optB88-vdW//rev-vdW-DF2 run on reaction Ni(dmap)2* → Ni(dmap)* + dmap* on Ni(111), dmap: 1-dimethylamino-2-propoxide (remark: this method puts whole depositions too far uphill) finished: ΔE of reaction with adsorbates at infinite separation = -0.40 eV
optB88-vdW//r2SCAN+rVV10 run on a-HfO2 slab with 6.7 surface OH per nm², reaction [C5H7O2]* + Hf(NMe2)4 → NMe2* + [C5H7O2]Hf(NMe2)3* (Hf(NMe2)4 = tetrakis(dimethylamido)hafnium) at a full inhibitor layer of acetylacetone (enol) (bound by Hacac + OH* → C5H7O2* + H2O; 3.3 per nm²), less one molecule per cell,, 1.19 nm² cell (remark: not checked against measurements; one patch of a glass that a learned potential made; other bonds change too) finished: reaction energy to the adsorbed products, relative to the separated reactants = -0.39 eV
HSE06-D3(BJ)//r2SCAN+rVV10 run on amorphous Si3N4 with 4.3×10¹⁴ cm⁻² NH2 and 4.3×10¹⁴ cm⁻² NH, reaction [C11H19O2]* + MoCl5 → Cl* + [C11H19O2]MoCl4 at a full inhibitor layer of 2,2,6,6-tetramethyl-3,5-heptanedione (enol) (bound by Hthd + NH2* → C11H19O2* + NH3; 1.7 per nm²), less one molecule per cell,, 1.16 nm² cell (remark: not checked against measurements; its edge-sharing tetrahedra may be unusually reactive; one patch of a glass that a learned potential made; the reference layer relaxed to a lower form; the slab has a lower form) finished: energy of the separated products relative to the separated reactants = -0.59 eV
optB88-vdW//rev-vdW-DF2 run on the reaction Al(Me-amd)(C2H5)* → Al(C2H5)* + Me-amd* on Al-terminated θ-CuAl2(001), Me-amd: N,N'-dimethylacetamidinate (remark: this method puts whole depositions too far uphill) finished: ΔE of reaction with adsorbates at infinite separation = 0.35 eV
HSE06-D3(BJ)//r2SCAN+rVV10 run on monoclinic ZrO2(-111), hydroxylated (4.5 bridging OH per nm²), reaction O-H* + Ru(EtCp)2 → O-Ru(EtCp)* + EtCpH (Ru(EtCp)2 = bis(ethylcyclopentadienyl)ruthenium) at a full inhibitor layer of butanal (bound by butanal + H* → C4H9O*; 3.0 per nm²), less one molecule per cell,, 1.33 nm² cell (remark: not checked against measurements; the separated products may be too high) finished: energy of the separated products relative to the separated reactants = 1.50 eV
optB88-vdW//rev-vdW-DF2 run on reaction Al(EtCp)(CH3)2* → Al(CH3)2* + (EtCp)* on Al/Ni-terminated NiAl(110) (remark: this method puts whole depositions too far uphill) finished: ΔE of reaction with adsorbates at infinite separation = -0.31 eV
RPBE//r2SCAN+rVV10 run on Si(100)-(2×1):Cl with one Cl per dimer atom, etch step (*Si)2(*SiCl)Si• + FNO(g) → (*Si)2(*SiCl)SiF + NO(g) (the dangling bond taking F from FNO), 1.18 nm² cell (remark: not checked against measurements) finished: energy of the separated products relative to the separated reactants = -2.45 eV, energy of the adsorbed products relative to the separated reactants = -2.39 eV, energy required to desorb the volatile reaction product = -0.06 eV
rev-vdW-DF2 run on reaction AlH2(iPr-amd)* → AlH(iPr-amd)* + H* on Co(0001), iPr-amd: N,N'-diisopropylacetamidinate (remark: this method puts whole depositions too far uphill) finished: ΔE of reaction with adsorbates at infinite separation = 0.07 eV
optB88-vdW//rev-vdW-DF2 run on the reaction Al(N(CH3)2)Cl* → AlCl* + N(CH3)2* on Al/Sc-terminated Al3Sc(111) (remark: this method puts whole depositions too far uphill) finished: ΔE of reaction with adsorbates at infinite separation = 0.40 eV
rev-vdW-DF2 run on decomposition of adsorbed SiCl2I to adsorbed SiClI and adsorbed Cl on silicon-terminated TiSi(210) (indexed with b < c < a) (remark: not checked against measurements) finished: ΔE of reaction with adsorbates at infinite separation = -0.18 eV
rev-vdW-DF2 run on bond scission of adsorbed CH2C(C)C(CH)CH2 that gives CH2C(C)C(C)CH2* and H* on ruthenium (10-15) (remark: not checked against measurements) finished: ΔE of reaction with adsorbates at infinite separation = -0.43 eV
r2SCAN+rVV10 run on TiN(111) fully covered by NH groups sitting where the next N atoms would be, reaction N-H* + Hf(NMe2)4 → N-Hf(NMe2)3* + HNMe2 (Hf(NMe2)4 = tetrakis(dimethylamido)hafnium), 0.93 nm² cell (remark: not checked against measurements; includes a surface proton's move; the gaseous product is hardly bound there) finished: reaction energy to the adsorbed products, relative to the separated reactants = -0.29 eV
r2SCAN+rVV10//rev-vdW-DF2 run on splitting of surface-bound MoO(OH)Br2 into surface-bound MoO2Br2 and one hydrogen adatom on the (001) face of beta-Mo2N terminated by molybdenum and nitrogen (remark: this method puts whole depositions too far uphill) finished: ΔE of reaction with adsorbates at infinite separation = -0.79 eV
optB88-vdW//r2SCAN+rVV10 run on a-Ta2O5 slab with 4.7 surface OH per nm², reaction [C4H9S]* + Ru(tmm)(CO)3 → [C4H9S]Ru(tmm)(CO)2* + CO (Ru(tmm)(CO)3 = tricarbonyl(trimethylenemethane)ruthenium) at a full inhibitor layer of butanethiol (bound by BuSH + OH* → C4H9S* + H2O; 3.1 per nm²), less one molecule per cell,, 1.27 nm² cell (remark: not checked against measurements; one patch of a glass that a learned potential made; the slab has a lower form) finished: reaction energy to the adsorbed products, relative to the separated reactants = 0.36 eV, energy of the separated products relative to the separated reactants = 0.58 eV
HSE06-D3(BJ)//r2SCAN+rVV10 run on a-Al2O3 slab with 7.2 surface OH per nm², reaction O-H* + Ta(NMe2)5 → O-Ta(NMe2)4* + HNMe2 (Ta(NMe2)5 = pentakis(dimethylamido)tantalum), 1.11 nm² cell (remark: not checked against measurements; one patch of a glass that a learned potential made; other bonds change too; the slab has a lower form) finished: reaction energy to the adsorbed products, relative to the separated reactants = -2.40 eV, energy of the separated products relative to the separated reactants = -1.57 eV, reaction energy for desorption of the gaseous product = 0.83 eV
r2SCAN+rVV10 run on H-passivated 4H-SiC(0001) with one H atom per top-layer Si, reaction Si-H* + MoO2Cl2 → Si-MoO2Cl* + HCl, 0.98 nm² cell (remark: not checked against measurements; on the hexagonally stacked one of this polytype's two terraces) finished: reaction energy to the adsorbed products, relative to the separated reactants = 1.07 eV, energy of the separated products relative to the separated reactants = 1.31 eV, reaction energy for desorption of the gaseous product = 0.24 eV
HSE06-D3(BJ)//r2SCAN+rVV10 run on otherwise H-capped Si(001)-(2×1) slab in which one As replaces the other atom of the first atom's dimer, reaction Cl* + H* → HCl(g) (recombinative desorption) at neighbouring atoms of two dimers in one row (Si-Cl and Si-H), no H on As, 2.36 nm² cell (remark: not checked against measurements) finished: reaction energy ΔEr to the isolated products = 3.20 eV
r2SCAN+rVV10//rev-vdW-DF2 run on the reaction ring-C6* → chain-C6* on Si-terminated C54-TiSi2(111), chain-C6: a chain of bare carbon atoms, ring-C6: a ring of bare carbon atoms (remark: not checked against measurements; the surface itself rearranges) finished: ΔE of reaction with adsorbates at infinite separation = -0.92 eV
optB88-vdW//rev-vdW-DF2 run on B–F bond scission of BF* to B* + F* over Rh(211) (remark: not checked against measurements) finished: ΔE of reaction with adsorbates at infinite separation = 0.86 eV
optB88-vdW//rev-vdW-DF2 run on CH3CO* decomposition to CH3* + CO* on an Ni-terminated δ-Ni2Si(100) slab with axes labelled so that b < a < c (remark: not checked against measurements) finished: ΔE of reaction with adsorbates at infinite separation = -0.43 eV
r2SCAN+rVV10 run on CH2-bridged OSG (SiCOH) with CH2 at 25% of the bridging sites (modeled as Si32C16O48H32), reaction Si-C + H2O → Si-OH + H-C of one molecule with one Si-C bond, at one 1.84 Å bond picked for a low transition state, with the attacked Si bonded to 2 O and 2 C, and the leaving C to 2 H and 2 Si at angles of 105°, 113° and 122° to the bond (remark: this method missed its lab check on reaction energies; the glass is a bond-switching model) finished: energy of reaction from the separated gas molecule and glass, negative when energetically favored = -0.64 eV
rev-vdW-DF2 run on surface reaction HI(ads) → H(ads) + I(ads) on Si-terminated TaSi2(10-12) (remark: not checked against measurements; the surface itself rearranges) finished: ΔE of reaction with adsorbates at infinite separation = -1.67 eV
r2SCAN+rVV10 run on pristine W(110), reaction SiMe3(NHSiMe3) → SiMe3* + NHSiMe3* (SiMe3(NHSiMe3) = hexamethyldisilazane), 1.13 nm² cell (remark: not checked against measurements) finished: reaction energy to the adsorbed products, relative to the separated reactants = -2.54 eV
r2SCAN+rVV10//rev-vdW-DF2 run on elementary step MoOCl3* + Al* → MoOCl2* + AlCl* on Mo(110) (remark: this method puts whole depositions too far uphill) finished: ΔE of reaction with adsorbates at infinite separation = 0.06 eV